According to DFT-PBE, monoclinic Ag₂BrI in C2/m ([010]–[100] shear strain: +1.2%) has an electron effective mass of 0.18 electron masses.

At the DFT-PBE level, hexagonal Ge₃Hf₃N₈ in P6̄ shows an electron effective mass of 0.32 electron masses.

At the PBEsol+D3 level, Al6P5As in P3m1 (remark: doubtful: the result may have an error that comes from the set-up or the analysis) shows an electron effective mass of 0.31 electron masses.

At the BLYP level, Zr2SbAs3S12 in Pm shows an electron effective mass of 0.46 electron masses.

According to DFT-PBE, KGaF4 in I-4m2 has an electron effective mass of 0.67 electron masses.

According to DFT-PBEsol, monoclinic In₂Ga₅AlN₈ in Cm (biaxially strained by +3% in the (100) plane) has an electron effective mass of 0.12 electron masses.

According to WC, TiSiO4 in P2 (+3% shear strain between [100] and [001]) (remark: doubtful) has an electron effective mass of 4.73 electron masses.

According to DFT (LDA), PbSnS2 in R3m has an electron effective mass of 0.39 electron masses.

At the PBEsol+D3 level, NaLiS2 in P3m1 (+1.5% biaxial strain in the (0001) plane) shows an electron effective mass of 0.59 electron masses.

At the DFT (LDA) level, Ga4InP4As in R3m shows an electron effective mass of 0.11 electron masses.

According to DFT-r2SCAN, Ge2SSe in Pmn21 has an electron effective mass of 0.28 electron masses.

At the DFT (LDA) level, trigonal ScAl₃N₄ in P3m1 (P = 4 GPa) shows an electron effective mass of 0.90 electron masses.

At the DFT-PBEsol level, MgCd2SnS4 in P3m1 shows an electron effective mass of 0.75 electron masses.

According to DFT (LDA), monoclinic Na₆SiWO₈ in P2 (biaxially strained by -1% in the (100) plane) has an electron effective mass of 3.07 electron masses.

At the PBE+D3(BJ) level, high quartz (silicon dioxide) ([11̄00]–[112̄0] shear strain: +0.75%) shows an electron effective mass of 0.53 electron masses. Experiment gives SiO2 (amorphous) an electron mass of 0.5 m_e (film, tunnelling effective mass, thermally grown thin oxide, Fowler-Nordheim tunnelling).

According to DFT-r2SCAN, hexagonal GeSiO₄ in P6̄m2 (at the lattice parameters of HfSiO₄) has an electron effective mass of 0.37 electron masses.

According to DFT-PBEsol, orthorhombic Al₃P₂As in Pmm2 ([001]–[100] shear strain: +3.6%) has an electron effective mass of 0.30 electron masses.

At the PW91 level, BaZnOSe in Pm (+3% biaxial strain in the (001) plane) shows an electron effective mass of 0.38 electron masses.

According to PBEsol+U, PbSnO3 in I4/m has an electron effective mass of 0.51 electron masses.

According to DFT-PBEsol, orthorhombic phosphorus pentaselenide (P₂Se₅) in Fdd2 (biaxially strained by -1.2% in the (100) plane) has an electron effective mass of 0.54 electron masses.

According to DFT-PBEsol, orthorhombic GaAlPSb in I2₁2₁2₁ ([100]–[001] shear strain: +1.8%) has an electron effective mass of 0.09 electron masses.

According to GFN1-xTB (tight binding), trigonal WMoS₂Se₂ in P3m1 has an electron effective mass of 0.95 electron masses.

At the DFT-PBE level, MgGeO3 in R32 (+1.6% biaxial strain in the (11-20) plane, other dimensions held) shows an electron effective mass of 0.28 electron masses.

At the DFT (LDA) level, rhombohedral Ga₂Al₃P₂As₃ in R3m (+1% uniaxial deformation along [11̄00]) shows an electron effective mass of 0.12 electron masses.

At the PBE+D3(BJ) level, rhombohedral Bi₃SbS₆ in R3m shows an electron effective mass of 0.21 electron masses.

According to DFT-PBE, rhombohedral Li₄AgCl₅ in R3̄m has an electron effective mass of 0.72 electron masses.

At the DFT-PBE level, A-type yttria in P3̄m1 (biaxially strained by +1% in the (0001) plane) shows an electron effective mass of 0.81 electron masses.

At the DFT-r2SCAN level, Ge2STe in Cm (+1% biaxial strain in the (001) plane) shows an electron effective mass of 0.24 electron masses.

According to DFT-PBE, monoclinic Al₂TaNbO₈ in Cm has an electron effective mass of 1.41 electron masses.

At the GLLB-SC level, PbSn3O4 in Cm (at 2 GPa) shows an electron effective mass of 0.30 electron masses.

At the DFT-PBEsol level, Al4Sb3P in P-43m (+2% uniaxial strain along [111]) shows an electron effective mass of 0.20 electron masses.

According to optB88-vdW, rhombohedral Lu₄Ti₃O₁₂ in R3̄ (biaxially strained by -1% in the (0001) plane) has an electron effective mass of 1.47 electron masses.